Computed values

Crystal, Symmetry, Case, Theory, Remark, Result
Si–O bond cleavage in Si(OH)F₂-OSiH₃ (a cluster model of SiO₂) by F⁻ in aqueous solution, -, "2 further explicit waters, etchant at 1 mol/L, associative path", ωB97M-V/SMD//B3LYP-D4, this method missed its lab check, Gibbs free energy barrier at 25 °C (largest rise from the reactants or any preceding minimum) 74.1 kJ/mol; log10 of the Eyring rate constant per bond (s⁻¹) at 25 °C and 1 M etchant -0.2; per-bond log_10(k_TST/L mol⁻¹ s⁻¹) at 25 °C in the dilute limit 5.1
gas-phase ligand exchange Ta((CH3)3CN)(N(CH3)2)3 + Si2H6 → TaH((CH3)3CN)(N(CH3)2)2 + CH3N(CH3)SiH2SiH3, -, -, ωB97X-D3(BJ), -, "Ta–N bond distance (reacting bond, first reactant) 2.00 Å; Mayer bond order of the reacting Ta-N bond in the first reactant 1.06; Hirshfeld stockholder charge of the first reactant's tantalum atom 0.67 e; second reactant's reacting Si–H bond length 1.49 Å; MBO(Si–H) for the reacting bond in the second reactant 0.95; Hirshfeld atomic charge of Si at the reaction center in reactant 2 0.2 e"
amorphous gallium zinc oxide with an atomic Ga:Zn ratio of 1:2, -, "Zn atom (bonded to 4 O; 2.82 Å from the defect) at interstitial H (charge -1; as a hydroxyl; nearest metals Zn at 2.5 Å, Zn at 2.7 Å, Zn at 2.8 Å, Ga at 2.9 Å and Ga at 3.0 Å)", r2SCAN meta-GGA, "not checked against measurements; a learned potential made the glass; it may ionize in a larger cell; metals trap two of the electrons, and in HSE06 such forms are almost never as stable as charge +1; without the cell's charged background, about 0.2 eV higher per unit of positive charge; with the core hole its sign may differ", Zn 1s BE shift (initial state only) vs. mean Zn BE of the defect-free film -0.05 eV; initial-state zinc 1s core-electron binding energy minus that of the same atom without the defect -0.12 eV
Si(001)-(2×1) surface covered with adsorbed hydrogen, -, "band of the Si-H stretch of SiH bonded to Ge and two Si (one mode per cell) at the reacting site after the step H* + H* → H2(g) (with one atom from each of two neighbouring top atoms that aren't dimerised (SiH-H and GeH-H); each site atom also has an outer H), 2.4 nm² cell", rev-vdW-DF2, the product may have lower forms, average length of the stretching bonds 1.505 Å
rutile TiO₂ (301)[010] symmetric tilt grain boundary, -, -, GGA-PBEsol, "from thin grains and few k-points, so it can be tenths of an eV off; may depend on the cell's size", highest occupied level minus bulk valence band maximum -0.08 eV; lowest unoccupied level relative to the bulk CBM 0.09 eV
wurtzite zinc(II) oxide, -, "carbon substituting for oxygen, charge -1, spin 1/2, about C1 symmetry, nucleus: O with 4 Zn at 1.95 to 2.03 Å, 3.24 Å from the atom with the most spin, mean of 2 alike", DD-PBE0 on HSE06 geometries, -, Fermi contact hyperfine coupling a_iso of ¹⁷O -12.0 MHz; ¹⁷O dipolar hyperfine coupling T (A∥ = a_iso + 2T) -3.58 MHz; quadrupolar coupling constant χ of oxygen-17 0.43 MHz; Voronoi spin population of the atom 0.020 electrons
Pt2Al3, P-3m1, "averaged over orientations, single crystal with fully diffuse surfaces", RPBE + a Boltzmann size-effect model, not checked against measurements; its bulk resistivity comes from a calculation that missed its lab check, "line resistivity at 295 K (5 nm CD, aspect ratio 1) 45.8 uOhm cm; line resistivity at 295 K (10 nm CD, aspect ratio 1) 26.7 uOhm cm; line resistivity at 295 K (20 nm CD, aspect ratio 1) 17.0 uOhm cm; line resistivity at 295 K (50 nm CD, aspect ratio 1) 11.0 uOhm cm"
Si-terminated fluorite CoSi₂(111)/F/Si-terminated fluorite CoSi₂(111) junction with 3.3 F atoms/nm², -, "listed from the bottom up, close-packed rows parallel, the two leads aligned", r2SCAN + Landauer transport, this method missed its lab check on sharp joins of pure metals; an idealized interface; may not be converged, areal resistance 1.26 fΩ m²; 1 − T̄ (T̄ = mean electron transmission probability) 51.1 %; area-normalized Landauer conductance 0.4051 ×10¹⁵ S/m²
surface reaction CH₃CH(CH₃)NC(CH₃)NC(CH₂)CH₃_ads → CH₃CH(CH₃)NC(CH₃)NC(CH₂)CH₂_ads + H_ads on single-crystal Cu(111), -, -, harmonic transition-state theory on r2SCAN+rVV10//rev-vdW-DF2, the same calculation in rev-vdW-DF2 missed its lab check on barriers, "log10 k_f(200 °C) in s⁻¹ 3.7; log10 k_f(300 °C) in s⁻¹ 5.3; log10 k_f(400 °C) in s⁻¹ 6.4; log10 of the site-normalized backward rate constant in s⁻¹ at unit coverages, 300 °C 5.8"
β-Si3N4(0001) with 6.0 NH2 and 6.0 NH per nm², -, "reaction N-ZrCl3* + NH3 → N-ZrCl2(NH2)* + HCl (co-reactant's ligand exchange; following N-H* + ZrCl4 → N-ZrCl3* + HCl; the grafted Zr is bonded to one N and three NH2 of the surface), 1.50 nm² cell", transition-state theory on rev-vdW-DF2//r2SCAN+rVV10, r2SCAN+rVV10 missed its lab check on barriers; the products lie above the transition state; the saddle may be that of another motion, "log10(rate/s⁻¹) per free site from the gas at 1 Torr, 100 °C -7.7; log10(rate/s⁻¹) per free site from the gas at 1 Torr, 200 °C -5.3; log10(rate/s⁻¹) per free site from the gas at 1 Torr, 300 °C -3.7; log10(rate/s⁻¹) per free site from the gas at 1 Torr, 400 °C -2.5; log10 of the rate coefficient in s⁻¹ for crossing the barrier out of the adsorbed state at 100 °C -3.8; log10 of the rate coefficient in s⁻¹ for crossing the barrier out of the adsorbed state at 200 °C -0.3"
dissociation of adsorbed CC(O)CC(CF₂)O into CCCC(CF₂)O* and O* on Al-terminated θ-CuAl₂(001), -, -, optB88-vdW//rev-vdW-DF2, "the same calculation in rev-vdW-DF2 missed its lab check; the surface itself rearranges; only an estimate, as no saddle converged", energy barrier for the surface reaction from the adsorbed initial state 0.42 eV
"InGaZnO₄ (amorphous, low density, 5.53 g/cm³)", -, "In atom (bonded to 5 O; 3.76 Å from the defect) at interstitial H (charge -1; as H on metal; nearest metals Ga at 1.5 Å, Ga at 2.5 Å, Zn at 2.8 Å, Ga at 3.3 Å and Ga at 3.4 Å)", r2SCAN meta-GGA, "not checked against measurements; a learned potential made the glass; usually not the lowest form at this charge; includes a lasting rearrangement of the glass; without the cell's charged background, about 0.2 eV higher per unit of positive charge; with the core hole its sign may differ", In 1s BE shift (initial state only) vs. mean In BE of the defect-free film -0.08 eV; initial-state indium 1s core-electron binding energy minus that of the same atom without the defect -0.14 eV
the first intermediate in the aqueous cleavage of the Si-N bond of Si(OH)2-NH in the ring Si(OH)2NH(SiH2NH)2 (a cluster model of silicon nitride) by acid hydrolysis with H3O⁺, -, "3 further explicit waters, etchant at 1 mol/L, associative path; at this point: adduct", ωB97M-V/SMD//B3LYP-D4, -, Si–N(leaving group) Wiberg bond index 0.44; intrinsic atomic orbital partial charge on the central silicon atom 1.81 e; q_IAO(leaving N) -0.94 e
"Mo(110)-(2×1)-O (0.5 ML, threefold hollow sites)", -, "reaction Ru(dmbd)(CO)3 → C9H9O3Ru* + H* (by C-H scission, on the surface's metal atoms; Ru(dmbd)(CO)3 = tricarbonyl(2,3-dimethylbutadiene)ruthenium), 1.12 nm² cell", optB88-vdW//r2SCAN+rVV10, r2SCAN+rVV10 missed its lab check on barriers, TS energy relative to separated reactants -0.12 eV
gas-phase dissociative electron attachment e⁻ + IrMe(CO) → Ir(CO) + CH3⁻, -, -, r2SCAN-D4//ωB97X-D3(BJ), not checked against measurements, thermodynamic energy threshold E_thr at 0 K 2.49 eV
H + Os system (two neutral atoms in free space), -, "lowest electronic state found, the interaction energy over the bare nuclei's repulsion", scalar-relativistic r2SCAN, not checked against measurements, screening function φ(0.07 Å) 0.528; screening function φ(0.1 Å) 0.430; screening function φ(0.125 Å) 0.368; screening function φ(0.15 Å) 0.316; screening function φ(0.2 Å) 0.234; screening function φ(0.25 Å) 0.178
P + In system (two neutral atoms in free space), -, "lowest electronic state found, relative to the separate atoms", scalar-relativistic ωB97M-V, not checked against measurements, V(r = 2 Å) -0.230 eV; V(r = 2.2 Å) -1.402 eV
"Si₀.₅Ge₀.₅(100) surface with OH on the Si atom and H on the Ge atom of every dimer, on alternating sides of the dimer row", -, "etch step (*Ge)(*GeH)(*Si)Si(OH) + HCl(g) → (*Ge)(*GeH)(*Si)SiCl + H2O(g) (HCl replacing OH), at the Si that starts bonded to O at 1.66, Si at 2.36, Ge at 2.40 and Ge at 2.47 Å, whose 1.66 Å bond breaks, 1.22 nm² cell", r2SCAN+rVV10, one random arrangement of the alloy; so low a frequency is only rough, lower-bound value of the transition structure's imaginary frequency 131 1/cm
amorphous indium zinc oxide with an atomic In:Zn ratio of 1:3, -, "O vacancy (charge +1; the missing O was bonded to 1 In and 3 Zn; nearest metals Zn at 1.9 Å, Zn at 2.0 Å, Zn at 2.4 Å, In at 2.6 Å and Zn at 3.1 Å)", HSE06 hybrid DFT, not checked against measurements; a learned potential made the glass; it may ionize in a larger cell, "relative energy E_rel (zero at the mean of the two neighboring charge states, positive for a never-stable form) 0.43 eV"
single ruthenium atom on free-standing graphene with a C monovacancy under a 4% biaxial tensile strain, -, -, RPBE on r2SCAN+rVV10 geometries, not checked against measurements; leaving the opening costs more, barrier to cross the sheet from its landing position 2.49 eV
AlN(0001) slab with its topmost Al atoms present as 75% Al–OH and 25% Al–H₂O, -, "band of the O-H stretch of weakly hydrogen-bonded OH bonded to Al (the higher in wavenumber of 2 such; one mode per cell), 1.0 nm² cell", GGA-PBEsol, the slab has an unscreened polarization field, average length of the stretching bonds 0.973 Å
wz-GaN with a cation-site Y concentration of 8.33%, -, "stress-free, one quasi-random Ga44Y4N48 cell", HSE06 hybrid DFT, not checked against measurements, "basal-plane static dielectric constant at fixed strain 9.79; static dielectric constant parallel to c at constant strain, ε_∥^S 11.28"
decomposition of chemisorbed or physisorbed NH₃ to surface-bound NH₂ and H on Al/Sc-terminated Al₃Sc(111), -, -, harmonic transition-state theory on r2SCAN+rVV10//rev-vdW-DF2, the same calculation in rev-vdW-DF2 missed its lab check on barriers, "log10 k_f(200 °C) in s⁻¹ 0.3; log10 k_f(300 °C) in s⁻¹ 2.3; log10 k_f(400 °C) in s⁻¹ 3.7; log10 of the site-normalized backward rate constant in s⁻¹ at unit coverages, 300 °C -2.1; log10 of the fraction of gas-phase collisions with the surface that lead to reaction at 300 °C -3.7"
solution-phase reaction HF + Si(OH)(NH₂)₃ → NH₃ + SiF(OH)(NH₂)₂ (solvent: water), -, "undissociated molecules at 1 mol/L in pure water, no explicit solvent", ωB97M-V/SMD//B3LYP-D4, checked against only a few measurements; the continuum hydrates HF too weakly, free energy of reaction ΔG_r (T = 25 °C) -93.7 kJ/mol; reaction electronic energy -90.4 kJ/mol
iridium dioxide (IrO₂), "P4₂/mnm, tetragonal", "Cu impurity, rich limits set by the pure elements or spontaneous vacancies, ignoring other compounds", PBEsol on r2SCAN geometries, not checked against measurements; a structure wasn't relaxed in its final electronic state; this route is in doubt, "equilibrium E_a for interstitial diffusion from the ground-state site, Ir-rich 2.30 eV; equilibrium E_a for interstitial diffusion from the ground-state site, O-rich 4.95 eV"
amorphous phase of In-Ga-Zn-O with 1:1:2 cation stoichiometry, -, "Ga atom (bonded to 4 O at 1.83 to 1.89 Å), defect-free, quenched sample 2", LAK on r2SCAN geometries, such values missed their lab check; a learned potential made the glass, ⁷¹Ga quadrupole coupling C_Q (eQV_zz/h) 10.2 MHz
clean RuAl(110), -, "surface Al atom (bonded to 6 Ru and 3 Al, and to O of the adsorbate; 0.1 Å above the adsorbate-free surface's top heavy atom) beside reacted Si(OEt)4 (split into C6H15O3Si (on Al and Ru) and C2H5O (on Al and Ru)), coverage 1.00 per nm²", r2SCAN+rVV10, other products may be lower, minimum bond distance r_min(Al–Ru) 2.52 Å; length of the longest aluminum–ruthenium bond 2.74 Å; length of the shortest aluminum–aluminum bond 2.92 Å; maximum bond distance r_max(Al–Al) 3.02 Å; d(Al–O_ads) 1.83 Å
the sublimation 1/2 Ta2(OiPr)8(OMe)2(s) → TaC13H31O5(g), -, "molecular crystal, space group P-1, 1 formula unit per primitive cell", PBE0-D4//rev-vdW-DF2, the same calculation in rev-vdW-DF2 missed its lab check on differences between like compounds, E_sub (no ZPE or thermal corrections) 132.9 kJ/mol; ΔH_subl at T = 298 K 128.7 kJ/mol
"hydroxylated α-cristobalite SiO₂(101) (single silanols, 4.9 OH/nm²)", -, "band of the antisymmetric N-C stretch of CH3 bonded to N (mixed with the rock of CH3 bonded to N; bend of OH bonded to Si; the lower in wavenumber of 2 such; one mode per cell) at the reacting site before the step O-Hf(C5H5)(NMe2)2* → O-HfH(C5H5)(NMe2)* + MeN=CH2 (earlier: HfCp(NMe2)3 binds at O-H and loses NMe2 as HNMe2), 1.6 nm² cell", r2SCAN+rVV10, not checked against measurements, infrared intensity per cell for polarization perpendicular to the surface 4.5 km/mol
gas-phase ion-pair formation e⁻ + Si(CH2Ph)Cl3 → Si(CH2Ph)Cl2⁺ (rearranged) + Cl⁻ + e⁻, -, -, ωB97M-V//ωB97X-D3(BJ), not checked against measurements, thermodynamic energy threshold E_thr at 0 K 7.91 eV
gas-phase dissociation Hf(NMe2)(OMe) → Hf(OMe) + NMe2, -, -, PBE0-D3(BJ)//ωB97X-D3(BJ), not checked against measurements, 0 K bond dissociation energy 3.76 eV
one tantalum atom on free-standing monolayer 1H-MoS₂ with a vacancy of one molybdenum and all its six sulfur neighbours, -, "where it lands, in a periodic sheet of 74 atoms", r2SCAN+rVV10, -, "E_HOMO − E_vac (atom side) -5.84 eV; absolute LUMO level on the vacuum scale, atom side -5.75 eV"